Relaxed structures from a DFT study of interstitial H near the interface of orthorhombic Hf0.5Zr0.5O2(100) on amorphous Al2O3

They can include metastable forms and reference structures, such as a clean host or a free molecule. Learned potentials proposed many of the starting structures, and made any amorphous part.

A periodic cell (Al54HHf25O181Zr25, net moment 1 μB), relaxed in r2SCAN:
286
Lattice="11.3069 0 0 0.0483 11.343 0 0 0 24.4208" pbc="T T T"
O 7.113 3.96 0.015
O 6.194 1.596 0.066
O 1.384 3.407 0.145
O 8.622 6.119 0.141
O 3.618 8.183 0.099
O 7.524 8.694 0.1
O 4.489 10.776 0.081
O 4.694 4.482 0.205
O 10.081 10.079 0.369
O 8.994 2.175 0.491
O 11.13 6.452 0.496
O 1.815 10.985 0.51
Zr 6.425 11.101 0.928
Zr 4.142 6.388 1.04
Zr 1.912 1.65 1.122
Zr 8.866 4.249 1.132
Zr 11.103 8.319 1.222
Hf 5.541 3.043 1.442
Hf 1.076 5.067 1.402
Hf 3.255 9.734 1.449
Hf 9.877 0.615 1.536
Hf 7.551 7.213 1.49
O 3.789 1.82 1.782
O 8.171 10.946 1.95
O 10.654 4.039 2.054
O 1.554 8.596 2.052
O 5.933 6.16 2.208
O 9.443 7.919 2.403
O 0.418 1.134 2.482
O 7.311 3.409 2.54
O 2.797 5.637 2.511
O 5.095 10.211 2.456
O 6.069 1.216 2.683
O 3.871 7.997 2.717
O 1.635 3.394 2.765
O 8.373 5.669 2.778
O 10.579 10.267 2.847
O 0.376 6.408 3.08
O 7.098 8.536 3.093
O 2.649 10.937 3.11
O 9.397 1.758 3.206
O 4.877 3.934 3.202
Zr 4.355 0.64 3.712
Zr 8.806 9.658 3.698
Zr 11.151 2.89 3.77
Zr 2.119 7.43 3.777
Zr 6.593 5.128 3.853
Hf 7.561 1.842 4.061
Hf 3.074 4.084 4.101
Hf 9.884 6.369 4.061
Hf 5.331 8.656 4.076
Hf 0.809 10.896 4.088
O 3.174 2.019 4.609
O 10.005 4.337 4.644
O 0.946 8.859 4.632
O 7.716 11.115 4.609
O 5.441 6.614 4.679
O 0.15 1.277 5.121
O 2.414 5.823 5.117
O 9.219 8.095 5.079
O 4.691 10.391 5.112
O 6.942 3.53 5.174
O 5.804 1.304 5.357
O 1.314 3.55 5.396
O 8.097 5.833 5.366
O 3.558 8.128 5.369
O 10.367 10.371 5.422
O 8.843 2.018 5.819
O 4.349 4.288 5.827
O 11.13 6.562 5.799
O 6.628 8.849 5.792
O 2.089 11.078 5.826
Zr 1.954 1.786 6.401
Zr 8.753 4.084 6.405
Zr 4.232 6.365 6.4
Zr 11.013 8.631 6.395
Zr 6.513 10.904 6.382
Hf 9.985 0.614 6.717
Hf 5.5 2.875 6.736
Hf 0.969 5.144 6.716
Hf 7.772 7.421 6.702
Hf 3.266 9.697 6.734
O 6.09 6.252 7.234
O 3.793 1.707 7.284
O 10.591 3.976 7.287
O 1.544 8.577 7.282
O 8.323 10.815 7.298
O 0.461 1.106 7.734
O 2.739 5.656 7.706
O 7.268 3.408 7.759
O 9.531 7.948 7.758
O 5.058 10.198 7.794
O 6.155 1.151 8.026
O 1.619 3.387 8.049
O 8.463 5.67 7.977
O 3.91 7.954 7.992
O 10.657 10.2 8.026
O 0.382 6.285 8.444
O 7.172 8.504 8.444
O 9.406 1.761 8.478
O 4.901 3.976 8.478
O 2.692 10.802 8.493
Zr 4.395 0.582 9.044
Zr 6.633 5.161 9.007
Zr 2.129 7.386 9.008
Zr 11.114 2.864 9.052
Zr 8.851 9.711 9.079
Hf 9.891 6.392 9.347
Hf 0.83 10.818 9.297
Hf 7.611 1.856 9.411
Hf 3.103 4.012 9.36
Hf 5.394 8.581 9.397
O 5.374 6.538 9.811
O 3.192 1.97 9.927
O 0.935 8.809 9.91
O 10.056 4.363 9.979
O 7.718 11.176 9.959
O 2.448 5.734 10.239
O 0.193 1.191 10.31
O 7.011 3.586 10.354
O 9.312 8.114 10.419
O 8.063 5.896 10.536
O 4.75 10.332 10.506
O 10.309 10.437 10.629
O 5.741 1.349 10.706
O 1.306 3.488 10.73
O 3.533 8.067 10.657
O 6.8 8.897 10.996
O 8.888 2.017 11.163
O 4.368 4.232 11.207
O 11.127 6.603 11.176
O 2.116 10.92 11.183
Zr 1.882 1.562 11.535
Zr 8.628 4.17 11.65
Zr 4.12 6.276 11.629
Zr 11.063 8.755 11.658
Zr 6.529 10.866 11.7
Hf 0.808 5.065 11.914
Hf 7.903 7.428 11.966
Hf 3.4 9.548 12.101
Hf 10.014 0.616 12.167
Hf 5.346 2.744 12.201
O 5.921 6.85 12.328
O 10.456 4.111 12.651
O 2.389 5.913 12.734
O 8.455 10.679 12.702
O 3.437 1.974 12.756
O 1.524 8.541 12.771
O 0.391 1.635 12.943
O 7.099 3.4 12.967
O 8.322 5.714 13.088
O 11.13 10.365 13.108
O 6.123 0.928 13.209
O 9.703 8.087 13.166
O 5.21 9.805 13.181
O 3.823 7.72 13.431
O 7.39 8.272 13.821
O 9.422 1.975 13.917
Al 10.965 2.978 13.947
O 1.377 3.863 13.911
Al 5.634 7.816 13.879
O 2.875 10.463 13.886
Al 2.115 7.17 14.024
O 4.423 3.821 14.113
Al 8.683 9.511 14.083
Al 2.911 2.908 14.178
Al 1.209 9.938 14.184
Al 7.913 2.739 14.364
O 0.336 6.347 14.368
Al 7.685 5.763 14.73
Al 6.401 0.348 14.84
O 5.933 6.102 14.781
Al 10.249 7.382 14.824
Al 4.221 9.963 14.99
Al 4.481 5.189 15.182
O 1.567 8.435 15.268
O 7.775 10.567 15.259
O 8.087 4.162 15.41
Al 0.975 4.972 15.385
O 2.762 5.833 15.355
O 10.016 9.12 15.411
O 6.982 1.836 15.501
O 5.277 8.541 15.479
O 2.391 2.115 15.559
O 10.804 3.891 15.579
O 0.786 11.001 15.629
O 8.893 6.635 15.729
O 5.062 11.336 15.8
Al 1.677 0.919 16.499
O 3.236 9.94 16.506
Al 9.367 4.014 16.644
Al 11.024 10.004 16.59
H 10.995 7.204 16.664
O 4.452 4.889 16.935
Al 2.207 8.645 16.93
Al 8.224 10.316 16.949
Al 6.114 8.164 16.986
Al 7.322 1.999 17.194
O 1.179 5.208 17.222
O 9.075 2.352 17.257
O 7.853 8.645 17.334
O 6.634 6.472 17.42
Al 2.93 5.665 17.455
O 9.821 10.934 17.453
Al 4.339 11.003 17.482
O 0.484 1.418 17.732
Al 8.518 6.889 17.665
O 7.309 0.305 17.753
O 3.085 7.388 17.757
O 0.725 9.195 17.812
O 2.789 0.63 17.854
O 6.443 3.225 17.931
Al 5.935 4.867 17.9
O 5.335 9.428 17.913
O 8.976 5.096 17.982
Al 10.126 1.241 18.165
O 10.335 7.157 18.258
Al 0.242 5.837 18.603
O 5.057 0.294 18.998
Al 1.645 1.092 19.166
O 3.104 5.353 19.285
Al 0.072 8.367 19.318
Al 6.891 0.102 19.464
O 1.216 7.006 19.484
Al 4.989 9.238 19.599
O 1.659 2.849 19.735
O 5.852 4.965 19.663
O 7.985 6.826 19.7
O 10.171 2.095 19.754
O 10.841 4.727 19.765
Al 3.063 7.249 19.751
O 3.211 9.213 19.825
Al 9.03 5.137 19.949
O 4.986 7.496 19.853
O 0.525 11.193 19.968
O 8.728 0.155 20.071
O 9.84 8.909 20.123
Al 3.038 3.887 20.228
O 4.435 2.843 20.294
O 8.113 3.696 20.299
Al 6.306 6.482 20.33
O 6.41 10.01 20.345
Al 4.444 1.089 20.434
O 6.782 1.635 20.353
Al 0.061 3.186 20.4
Al 6.259 3.387 20.429
O 2.76 0.559 20.506
Al 8.575 1.963 20.632
Al 2.057 10.255 20.744
Al 10.234 10.609 20.653
O 0.837 8.945 20.971
Al 8.911 7.709 21.136
O 9.314 5.996 21.551
O 3.041 7.175 21.792
O 2.503 4.296 21.921
O 5.005 0.305 21.956
O 7.746 8.721 22.029
O 0.198 2.746 22.106
O 6.426 6.27 22.064
Al 6.327 10.302 22.095
O 6.2 3.535 22.248
O 8.716 2.068 22.399
O 0.466 6.352 22.423
Al 0.277 8.112 22.404
O 2.787 10.104 22.41
O 10.301 10.573 22.404
O 5.298 8.901 22.548
Al 2.127 5.903 22.631
Al 3.595 8.558 22.793
Al 1.778 2.978 22.898
O 9.87 7.992 22.882
Al 3.646 0.147 23.098
Al 6.593 7.79 23.105
Al 7.247 2.502 23.347
Al 10.057 5.999 23.28
O 2.729 1.605 23.372
Al 10.17 2.463 23.416
Al 6.046 4.99 23.385
Al 8.851 9.591 23.399
O 7.437 10.88 23.374
O 10.034 4.223 23.756
O 0.821 8.936 23.824
Al 0.255 10.679 23.812
O 11.149 1.096 24.22
O 5.917 6.688 24.318
O 2.417 5.838 24.36

A periodic cell (Al54HHf25O181Zr25, charge +1), relaxed in r2SCAN:
286
Lattice="11.3069 0 0 0.0483 11.343 0 0 0 24.4208" pbc="T T T"
O 6.196 1.594 0.092
O 7.105 3.97 0.062
O 3.615 8.187 0.113
O 7.501 8.718 0.127
O 4.481 10.783 0.089
O 1.374 3.415 0.156
O 4.686 4.487 0.226
O 8.615 6.133 0.15
O 10.076 10.094 0.377
O 8.957 2.179 0.472
O 11.121 6.456 0.512
O 1.803 10.992 0.529
Zr 6.423 11.091 0.933
Zr 1.91 1.658 1.133
Zr 8.866 4.265 1.142
Zr 4.138 6.392 1.055
Zr 11.099 8.332 1.224
Hf 1.072 5.072 1.413
Hf 9.871 0.625 1.539
Hf 5.54 3.042 1.456
Hf 7.542 7.221 1.502
Hf 3.248 9.739 1.454
O 3.787 1.821 1.802
O 8.171 10.953 1.964
O 10.651 4.031 2.062
O 1.548 8.594 2.062
O 5.928 6.17 2.231
O 9.443 7.923 2.412
O 0.413 1.138 2.49
O 2.796 5.638 2.526
O 5.089 10.21 2.463
O 7.313 3.41 2.561
O 6.068 1.214 2.696
O 3.866 7.997 2.726
O 1.635 3.394 2.772
O 8.372 5.674 2.788
O 10.582 10.27 2.843
O 0.376 6.397 3.097
O 7.098 8.542 3.106
O 2.647 10.937 3.119
O 9.394 1.762 3.209
O 4.879 3.935 3.219
Zr 4.354 0.641 3.71
Zr 8.81 9.662 3.696
Zr 11.151 2.891 3.774
Zr 2.116 7.428 3.781
Zr 6.595 5.127 3.858
Hf 7.558 1.844 4.063
Hf 3.072 4.085 4.104
Hf 9.883 6.371 4.066
Hf 5.327 8.654 4.076
Hf 0.807 10.899 4.083
O 3.174 2.02 4.617
O 0.94 8.859 4.638
O 7.719 11.116 4.619
O 10.005 4.338 4.658
O 5.448 6.615 4.698
O 0.151 1.275 5.124
O 2.415 5.822 5.13
O 9.217 8.095 5.085
O 4.691 10.389 5.117
O 6.943 3.53 5.189
O 5.803 1.304 5.36
O 1.308 3.55 5.397
O 8.096 5.831 5.379
O 3.554 8.125 5.372
O 10.359 10.372 5.416
O 8.847 2.02 5.826
O 4.347 4.285 5.843
O 11.131 6.563 5.809
O 6.625 8.848 5.802
O 2.09 11.075 5.828
Zr 1.965 1.783 6.391
Zr 8.756 4.08 6.406
Zr 4.234 6.362 6.399
Zr 11.011 8.632 6.384
Zr 6.514 10.903 6.373
Hf 9.988 0.612 6.708
Hf 5.508 2.872 6.732
Hf 0.971 5.142 6.714
Hf 7.761 7.42 6.697
Hf 3.275 9.698 6.724
O 3.805 1.7 7.286
O 10.59 3.981 7.311
O 6.088 6.249 7.254
O 1.546 8.584 7.287
O 8.322 10.816 7.303
O 0.463 1.104 7.727
O 2.741 5.65 7.717
O 7.274 3.401 7.77
O 9.524 7.947 7.756
O 5.066 10.191 7.795
O 6.172 1.146 8.027
O 1.633 3.373 8.032
O 8.46 5.66 7.994
O 3.913 7.95 7.992
O 10.656 10.195 8.016
O 0.383 6.291 8.446
O 9.412 1.761 8.49
O 4.92 3.963 8.493
O 7.169 8.498 8.457
O 2.704 10.803 8.487
Zr 4.418 0.568 9.029
Zr 11.132 2.847 9.04
Zr 6.634 5.153 9.016
Zr 2.127 7.394 8.986
Zr 8.844 9.717 9.062
Hf 3.113 3.994 9.339
Hf 9.875 6.421 9.323
Hf 0.843 10.809 9.265
Hf 7.615 1.857 9.41
Hf 5.39 8.563 9.398
O 5.367 6.521 9.835
O 3.227 1.958 9.916
O 0.932 8.815 9.901
O 7.725 11.179 9.98
O 10.165 4.402 10.051
O 2.43 5.716 10.238
O 0.211 1.165 10.294
O 7.066 3.59 10.364
O 9.282 8.13 10.413
O 4.748 10.318 10.51
O 8.093 5.879 10.559
O 10.301 10.444 10.616
O 5.755 1.355 10.714
O 1.337 3.437 10.675
O 3.514 8.037 10.653
O 6.784 8.882 11.017
O 11.112 6.674 11.127
O 8.942 2.042 11.179
O 4.373 4.22 11.223
O 2.123 10.888 11.174
Zr 1.928 1.53 11.498
Zr 4.092 6.248 11.644
Zr 11.056 8.771 11.634
Zr 8.665 4.156 11.668
Hf 0.782 5.098 11.691
Zr 6.519 10.854 11.696
Hf 7.878 7.409 11.962
Hf 10.037 0.585 12.12
Hf 3.392 9.515 12.095
Hf 5.34 2.728 12.226
O 5.911 6.82 12.335
O 10.579 4.173 12.705
O 8.452 10.686 12.706
O 3.427 1.985 12.758
O 2.264 5.806 12.762
O 1.493 8.503 12.777
O 0.418 1.618 12.885
O 7.119 3.364 12.968
O 8.348 5.69 13.127
O 9.679 8.087 13.138
O 11.128 10.358 13.103
O 6.072 0.888 13.214
O 5.202 9.74 13.186
O 3.79 7.638 13.382
Al 11.051 2.926 13.883
Al 5.597 7.818 13.876
O 7.384 8.226 13.858
O 2.869 10.423 13.871
O 9.481 2.055 13.961
Al 2.092 7.146 14.023
Al 8.667 9.504 14.076
O 4.415 3.777 14.18
Al 1.201 9.905 14.187
Al 2.967 2.76 14.302
Al 7.934 2.76 14.386
O 1.37 3.651 14.355
O 0.295 6.374 14.548
Al 7.639 5.806 14.75
Al 6.413 0.321 14.837
O 5.892 6.106 14.79
Al 10.174 7.386 14.767
Al 4.2 9.987 15.01
H 10.152 4.827 15.051
Al 4.463 5.173 15.215
O 1.607 8.422 15.275
O 7.79 10.547 15.261
O 8.009 4.188 15.439
O 2.768 5.858 15.35
O 10.015 9.064 15.416
O 2.704 1.695 15.549
O 7.029 1.794 15.486
Al 1.074 5.04 15.477
O 5.202 8.523 15.486
O 10.585 4.177 15.637
O 0.749 10.95 15.622
O 8.917 6.6 15.748
O 5.116 11.289 15.838
Al 1.759 0.731 16.542
O 3.183 10.018 16.513
Al 11.002 9.963 16.594
Al 9.127 4.029 16.809
Al 2.218 8.656 16.94
O 4.431 4.891 16.975
Al 6.073 8.167 16.991
Al 8.215 10.308 16.96
Al 7.304 1.944 17.191
O 9.07 2.329 17.269
O 1.208 5.205 17.278
O 7.824 8.649 17.337
O 6.612 6.494 17.428
O 9.816 10.921 17.449
Al 4.354 11.009 17.52
Al 2.953 5.686 17.559
O 0.52 1.402 17.69
Al 8.51 6.938 17.744
O 7.295 0.277 17.767
O 6.518 3.276 17.821
O 3.095 7.413 17.785
O 0.716 9.173 17.806
Al 5.943 4.883 17.914
O 5.293 9.421 17.931
O 2.798 0.578 17.974
O 8.855 5.136 18.089
Al 10.164 1.224 18.161
O 10.323 7.151 18.26
Al 0.222 5.869 18.622
O 5.075 0.312 19.024
Al 1.637 1.117 19.202
Al 0.042 8.358 19.313
O 3.124 5.38 19.353
Al 6.902 0.109 19.493
O 1.213 7.018 19.502
Al 4.988 9.237 19.63
O 10.185 2.111 19.733
O 1.657 2.881 19.737
O 5.878 4.949 19.677
O 7.952 6.877 19.741
O 10.816 4.744 19.767
Al 3.05 7.28 19.812
O 4.971 7.496 19.884
O 3.213 9.232 19.864
Al 9.011 5.166 20.005
O 0.515 11.215 19.967
O 8.738 0.167 20.077
O 9.823 8.925 20.131
O 6.802 1.661 20.338
O 4.445 2.856 20.33
Al 3.044 3.897 20.267
Al 0.057 3.211 20.404
O 8.123 3.711 20.351
Al 6.287 6.482 20.358
O 6.417 10.009 20.357
Al 4.431 1.098 20.453
Al 6.273 3.397 20.512
O 2.74 0.595 20.573
Al 8.591 1.974 20.635
Al 10.239 10.615 20.667
Al 2.047 10.275 20.763
O 0.818 8.967 20.972
Al 8.895 7.738 21.158
O 9.299 6.027 21.579
O 3.02 7.193 21.814
O 2.502 4.308 21.949
O 5.011 0.309 21.962
O 0.201 2.761 22.108
O 6.404 6.266 22.09
O 7.732 8.737 22.061
Al 6.329 10.303 22.109
O 6.223 3.522 22.307
O 8.736 2.063 22.4
O 0.454 6.367 22.435
Al 0.269 8.13 22.41
O 2.772 10.118 22.432
O 10.306 10.588 22.415
O 5.287 8.907 22.558
Al 2.113 5.915 22.653
Al 3.583 8.575 22.812
Al 1.777 2.984 22.913
O 9.863 8.014 22.902
Al 3.646 0.16 23.103
Al 6.578 7.796 23.126
Al 10.053 6.016 23.3
O 2.73 1.616 23.399
Al 7.303 2.49 23.415
Al 10.178 2.474 23.415
Al 6.045 4.986 23.418
Al 8.846 9.608 23.417
O 7.439 10.897 23.385
O 10.025 4.233 23.765
O 0.818 8.945 23.833
Al 0.255 10.692 23.822
O 11.144 1.113 24.234
O 5.918 6.694 24.345
O 2.408 5.849 24.379

A periodic cell (Al54HHf25O181Zr25, charge +1), relaxed in r2SCAN:
286
Lattice="11.3069 0 0 0.0483 11.343 0 0 0 24.4208" pbc="T T T"
O 7.113 3.958 0.033
O 6.199 1.592 0.08
O 3.618 8.183 0.107
O 7.519 8.704 0.119
O 4.49 10.775 0.092
O 1.39 3.408 0.162
O 4.696 4.481 0.218
O 8.622 6.123 0.154
O 10.079 10.088 0.376
O 8.999 2.177 0.507
O 11.13 6.457 0.514
O 1.816 10.985 0.525
Zr 6.428 11.091 0.932
Zr 4.14 6.385 1.047
Zr 1.909 1.648 1.133
Zr 8.866 4.251 1.14
Zr 11.098 8.329 1.227
Hf 5.54 3.037 1.45
Hf 1.072 5.066 1.41
Hf 9.875 0.615 1.544
Hf 7.547 7.212 1.499
Hf 3.252 9.729 1.455
O 3.788 1.813 1.801
O 8.171 10.942 1.97
O 10.65 4.038 2.074
O 1.547 8.591 2.064
O 5.929 6.16 2.224
O 9.441 7.916 2.418
O 0.413 1.129 2.497
O 2.793 5.632 2.523
O 5.09 10.204 2.468
O 7.308 3.404 2.556
O 6.067 1.207 2.695
O 3.865 7.99 2.727
O 1.631 3.386 2.777
O 8.369 5.665 2.792
O 10.581 10.256 2.853
O 0.372 6.394 3.106
O 7.094 8.53 3.112
O 2.644 10.927 3.126
O 9.392 1.749 3.224
O 4.874 3.927 3.216
Zr 4.35 0.633 3.712
Zr 8.804 9.653 3.701
Zr 11.144 2.886 3.776
Zr 2.111 7.421 3.781
Zr 6.589 5.12 3.857
Hf 7.554 1.834 4.066
Hf 3.068 4.076 4.103
Hf 9.876 6.363 4.069
Hf 5.322 8.647 4.081
Hf 0.802 10.89 4.091
O 3.166 2.009 4.624
O 0.937 8.851 4.65
O 7.708 11.104 4.629
O 9.995 4.33 4.665
O 5.431 6.603 4.694
O 0.142 1.269 5.136
O 2.406 5.812 5.129
O 9.209 8.088 5.1
O 4.682 10.381 5.125
O 6.934 3.521 5.19
O 5.794 1.294 5.367
O 1.302 3.543 5.403
O 8.084 5.827 5.384
O 3.545 8.118 5.377
O 10.352 10.364 5.428
O 8.831 2.008 5.838
O 4.338 4.274 5.844
O 11.116 6.555 5.821
O 6.612 8.836 5.816
O 2.076 11.069 5.842
Zr 1.947 1.778 6.399
Zr 8.742 4.075 6.411
Zr 4.218 6.35 6.395
Zr 11 8.623 6.394
Zr 6.505 10.891 6.382
Hf 9.978 0.606 6.719
Hf 5.493 2.86 6.737
Hf 0.954 5.13 6.716
Hf 7.76 7.411 6.716
Hf 3.249 9.686 6.73
O 3.783 1.696 7.296
O 10.578 3.962 7.305
O 6.075 6.242 7.254
O 1.53 8.561 7.297
O 8.315 10.802 7.319
O 2.722 5.64 7.72
O 0.452 1.095 7.751
O 7.256 3.393 7.78
O 9.521 7.94 7.791
O 5.041 10.182 7.804
O 6.148 1.132 8.039
O 8.449 5.657 7.998
O 3.89 7.933 7.994
O 10.654 10.188 8.033
O 1.608 3.369 8.052
O 9.397 1.743 8.499
O 4.888 3.959 8.493
O 0.365 6.269 8.463
O 7.161 8.496 8.476
O 2.681 10.783 8.51
Zr 4.379 0.575 9.044
Zr 6.604 5.143 9.007
Zr 2.114 7.365 8.996
Zr 11.108 2.843 9.052
Zr 8.851 9.71 9.076
Hf 0.819 10.822 9.299
Hf 7.595 1.842 9.416
Hf 3.086 3.99 9.357
Hf 9.876 6.387 9.354
Hf 5.348 8.593 9.37
O 5.381 6.546 9.839
O 3.178 1.951 9.937
O 0.928 8.793 9.924
O 10.061 4.355 10.001
O 7.717 11.163 9.991
O 0.187 1.179 10.333
O 2.426 5.713 10.252
O 6.987 3.562 10.389
O 8.037 5.854 10.539
O 9.271 8.105 10.477
O 4.712 10.344 10.523
O 10.318 10.416 10.637
O 5.73 1.344 10.722
O 1.305 3.458 10.73
O 3.512 8.056 10.669
O 6.702 8.917 10.995
O 8.884 2.008 11.184
O 4.348 4.234 11.218
O 11.113 6.589 11.191
O 2.084 10.896 11.219
Zr 1.892 1.542 11.557
Zr 8.65 4.145 11.649
Zr 4.055 6.263 11.638
Zr 11.104 8.733 11.638
Zr 6.503 10.89 11.713
Hf 7.708 7.418 11.837
Hf 0.807 5.027 11.894
Hf 3.394 9.537 12.121
Hf 10.008 0.593 12.172
Hf 5.381 2.777 12.2
O 5.877 6.798 12.358
O 10.461 4.098 12.673
O 2.333 5.941 12.745
O 8.46 10.619 12.709
O 3.463 1.976 12.762
O 1.53 8.531 12.809
O 0.39 1.583 12.964
O 7.128 3.467 12.994
O 8.446 5.818 13.086
H 9.551 6.924 13.142
O 11.067 10.289 13.149
O 6.168 0.958 13.224
O 5.217 9.806 13.197
O 9.914 7.869 13.301
O 3.833 7.702 13.482
O 7.465 8.241 13.765
O 9.421 1.96 13.914
O 1.393 3.852 13.872
Al 5.661 7.792 13.917
O 2.876 10.444 13.906
Al 10.979 2.946 13.959
O 4.464 3.842 14.098
Al 2.12 7.143 14.092
Al 8.673 9.528 14.139
Al 2.947 2.931 14.172
Al 1.2 9.941 14.202
Al 7.939 2.767 14.382
O 0.382 6.315 14.582
Al 7.792 5.817 14.757
O 6.018 6.106 14.797
Al 6.415 0.384 14.868
Al 4.255 9.96 14.992
Al 10.425 7.443 15.061
Al 4.551 5.19 15.202
O 1.472 8.433 15.322
O 7.775 10.576 15.288
O 8.174 4.198 15.403
Al 1.037 4.88 15.437
O 2.819 5.807 15.361
O 6.999 1.874 15.521
O 5.357 8.558 15.49
O 10.039 9.156 15.472
O 2.394 2.223 15.595
O 10.86 3.811 15.61
O 0.809 11.053 15.625
O 5.014 0.012 15.799
O 9.008 6.662 15.79
Al 1.683 0.988 16.503
O 3.266 9.908 16.495
Al 11.061 10.084 16.631
Al 9.418 4.003 16.675
O 4.502 4.905 16.951
Al 6.156 8.17 17.021
Al 2.212 8.655 16.967
Al 8.24 10.332 16.987
Al 7.342 2.012 17.221
O 1.215 5.202 17.245
O 9.09 2.353 17.286
O 6.689 6.48 17.432
O 7.887 8.659 17.36
Al 2.968 5.663 17.479
Al 4.346 11 17.486
O 9.829 10.967 17.477
O 0.489 1.436 17.747
Al 8.583 6.905 17.72
O 7.306 0.316 17.76
O 2.792 0.627 17.838
O 3.103 7.389 17.757
O 0.741 9.231 17.831
Al 5.98 4.885 17.924
O 5.354 9.436 17.922
O 6.469 3.24 17.95
O 9.021 5.092 18.005
Al 10.135 1.255 18.221
O 10.387 7.175 18.215
Al 0.254 5.858 18.603
O 5.06 0.296 19.006
Al 1.658 1.1 19.174
O 3.136 5.363 19.302
Al 0.067 8.359 19.311
Al 6.9 0.116 19.475
O 1.239 7.02 19.488
Al 5.003 9.251 19.611
O 1.681 2.857 19.745
O 5.874 4.977 19.682
O 8.012 6.83 19.713
O 10.193 2.127 19.788
O 10.873 4.752 19.789
Al 3.079 7.256 19.768
O 3.223 9.219 19.828
O 5.009 7.508 19.861
Al 9.058 5.137 19.975
O 0.532 11.208 19.971
O 8.758 0.178 20.051
O 9.842 8.913 20.128
Al 3.059 3.896 20.243
O 4.453 2.849 20.305
O 8.126 3.706 20.32
Al 6.326 6.494 20.348
Al 4.455 1.096 20.445
O 6.798 1.641 20.368
Al 0.091 3.211 20.423
Al 6.274 3.396 20.446
O 6.428 10.022 20.355
O 2.772 0.56 20.505
Al 8.592 1.978 20.651
Al 2.063 10.259 20.747
Al 10.249 10.61 20.66
O 0.835 8.957 20.975
Al 8.924 7.714 21.155
O 9.322 6 21.574
O 3.05 7.182 21.8
O 2.517 4.303 21.934
O 5.012 0.31 21.966
O 7.751 8.724 22.044
O 0.215 2.76 22.127
O 6.436 6.276 22.081
Al 6.333 10.308 22.105
O 6.209 3.538 22.264
O 8.726 2.071 22.417
O 0.473 6.362 22.438
Al 0.285 8.121 22.411
O 2.791 10.11 22.416
O 10.303 10.581 22.411
Al 2.134 5.911 22.64
O 5.303 8.907 22.557
Al 3.6 8.565 22.801
Al 1.795 2.986 22.915
O 9.877 8 22.897
Al 3.653 0.15 23.108
Al 6.596 7.795 23.119
Al 10.066 6.005 23.296
O 2.737 1.607 23.389
Al 7.253 2.5 23.361
Al 10.183 2.469 23.428
Al 6.053 4.991 23.398
Al 8.855 9.598 23.406
O 7.443 10.886 23.384
O 10.043 4.228 23.777
O 0.823 8.944 23.834
Al 0.257 10.686 23.817
O 11.155 1.101 24.234
O 5.919 6.691 24.334
O 2.417 5.838 24.371
